Simulation summary

| formula | space group | case | theory | remark | defect formation energy [eV] |
|---|---|---|---|---|---|
| Sr5Ga9 | C2/m | neutral gallium vacancy (3-fold site), supercell of 42 atoms, under strontium-rich conditions | DFT (PBEsol) | - | 0.95 |
| Pb2SeTe | P4/nmm | neutral tellurium antisite on the selenium site, 32-atom cell, chemical potentials of the pure elements | HSE06 hybrid DFT | doubtful: it includes the strain energy of another functional's geometry | 0.22 |
| HfZrCu6 | Pmm2 | neutral zirconium vacancy, 32-atom cell, chemical potentials of the pure elements | PET-OMat-S (machine-learned potential) | - | 2.65 |
| Mg2Cd2SeTe3 | R3m | neutral tellurium vacancy (site 3 of 3), 32-atom cell, chemical potentials of the pure elements | HSE06 hybrid DFT | - | 3.01 |
| Ta10Ga6C | P-31m | neutral tantalum vacancy (site 2 of 3), 34-atom cell, chemical potentials of the pure elements | DFT (PBEsol) | - | 1.81 |
| MgCd2ZnS4 | R3m | neutral Cd vacancy (site 1 of 2), 32-atom cell, from the pure elements | DFT (PBEsol) | - | 3.97 |
| Mg5PdAl | P4/mmm | neutral palladium antisite on the aluminum site, 56-atom cell, chemical potentials of the pure elements | LAK | doubtful: it includes the strain energy of another functional's geometry | -1.23 |
| ZnSnO3 | Pnc2 | neutral tin antisite on the zinc site, 40-atom cell, chemical potentials of the pure elements | HSE06 hybrid DFT | doubtful: it includes the strain energy of another functional's geometry | 2.83 |
| BaMoSbO6 | P312 | neutral oxygen self-interstitial, 27-atom cell, chemical potentials of the pure elements | SCAN | doubtful: it includes the strain energy of another functional's geometry | -0.79 |
| Sr3Mg2 | P4/mmm | neutral Sr vacancy (site 1 of 4), 40-atom cell, Mg-rich | r2SCAN meta-GGA | doubtful | 1.52 |
| AgCu4In | F-43m | neutral indium vacancy, 24-atom cell, chemical potentials of the pure elements | DFT (PBEsol) | - | 1.96 |
| SnGe3 | C2 | neutral tin vacancy (site 1 of 2), supercell of 36 atoms, under tin-rich conditions | DFT-LDA | doubtful: it includes the strain energy of another functional's geometry | 2.61 |
| Sr3CaZn2 | P4/mmm | neutral interstitial nitrogen, 24-atom cell, chemical potentials of the pure elements | HSE06 hybrid DFT | doubtful: it includes the strain energy of another functional's geometry | -1.62 |
| Ba3Mg4Au4 | Immm | neutral gold vacancy (next to 3 Ba and 6 Mg), 33-atom cell, chemical potentials of the pure elements | r2SCAN+SOC | doubtful: it includes the strain energy of another functional's geometry | 2.17 |
| In5GaAl2As8 | Pm | neutral indium self-interstitial, 32-atom cell, chemical potentials of the pure elements | SG4 | doubtful | 1.78 |
| Hf3Ti2Sb3 | P63/mcm | neutral Hf-on-Ti antisite, 32-atom cell, from the pure elements | MACE-MPA-0 (machine-learned potential) | - | 0.27 |
| Ti4SbN2S | P-6m2 | neutral antimony vacancy, 32-atom cell, chemical potentials of the pure elements | vdW-DF3-opt1 | doubtful: it includes the strain energy of another functional's geometry | 1.55 |
| ZnO | R3m | neutral zinc vacancy (site 2 of 3), supercell of 24 atoms, under oxygen-rich conditions | BEEF-vdW | doubtful: it includes the strain energy of another functional's geometry | 2.33 |
| ZnSiN2 | R3m | neutral zinc self-interstitial, 28-atom cell, chemical potentials of the pure elements | rVV10 | - | 4.73 |
| Pb2FeTaO6 | Amm2 | neutral lead vacancy, 30-atom cell, chemical potentials of the pure elements | rMS-RPBEl | not the ground state; doubtful: it includes the strain energy of another functional's geometry | 1.94 |
| ZrTi2VS8 | P-1 | neutral titanium self-interstitial, 36-atom cell, chemical potentials of the pure elements | r2SCAN+D3(BJ)-ATM | doubtful: it includes the strain energy of another functional's geometry | -5.64 |
| Nb4WCr3N4 | P4mm | neutral chromium vacancy (site 3 of 3), 48-atom cell, chemical potentials of the pure elements | r2SCAN-L | doubtful: it includes the strain energy of another functional's geometry | 2.59 |
| FePtPd2Ni4 | Pmmm | neutral Fe-on-Pt antisite, 32-atom cell, from the pure elements | TM | doubtful: it includes the strain energy of another functional's geometry | -0.07 |
| Sc3GaO6 | Cmc21 | neutral oxygen vacancy (site 1 of 4), 40-atom cell, chemical potentials of the pure elements | DFT-LDA | doubtful: it includes the strain energy of another functional's geometry | 4.98 |
| In2Al6AsSb7 | P3m1 | neutral Sb-on-In antisite (next to 3 As and 1 Sb), 48-atom cell, from the pure elements | DFT-LDA | doubtful: it includes the strain energy of another functional's geometry | 1.41 |
| Cd4Hg3ZnS8 | Pm | neutral sulfur vacancy (site 7 of 8), 32-atom cell, chemical potentials of the pure elements | HSE06 hybrid DFT | doubtful: it includes the strain energy of another functional's geometry | 2.98 |
| Ca2Ni3AlSi4 | P-4m2 | neutral nickel vacancy (5-fold site), 30-atom cell, chemical potentials of the pure elements | OFR2 | doubtful: it includes the strain energy of another functional's geometry | 1.88 |
| TaFeB4 | P6/mmm | neutral Fe-on-Ta antisite, 24-atom cell, from the pure elements | DFT (PBEsol) | - | 2.91 |
| Zr4N3 | C2/m | neutral nitrogen vacancy (site 2 of 2), supercell of 42 atoms, under zirconium-rich conditions | r2SCAN+SOC | doubtful: it includes the strain energy of another functional's geometry | 0.02 |
| InGa2AlAs4 | Pmm2 | neutral Ga vacancy (site 1 of 2), 32-atom cell, from the pure elements | r2SCAN meta-GGA | - | 3.81 |
| Ag12Zn3Ga | P4/mmm | neutral silver antisite on the zinc site (site 1 of 2), 32-atom cell, chemical potentials of the pure elements | MACE-MPA-0 (machine-learned potential) | - | 0.13 |
| Mg4IrPdGe2 | P-6m2 | neutral Pd vacancy, 32-atom cell, from the pure elements | SevenNet-l3i5 (machine-learned potential) | - | 2.32 |